{"compound": "alpha-quartz SiO2", "space_group": "P3221", "system": "B on Si's site next to P on Si's site, charge 0, atom: O with 1 P at 1.46 Å, 1.5 Å from the defect", "method": "r2SCAN meta-GGA", "ground-state Bader charge of O [e]": -1.47, "defect-induced change in the Bader charge on oxygen [e]": 0.15}